DFT results

formula & space group & theory & average atomic basin volume of praseodymium from Bader analysis [Å3] & average atomic basin volume of silver from Bader analysis [Å3] & average atomic basin volume of antimony from Bader analysis [Å3] \\
\hline
PrAgSb2 & P4/nmm & r²SCAN+rVV10 & 21.6 & 20.1 & 30.6 \\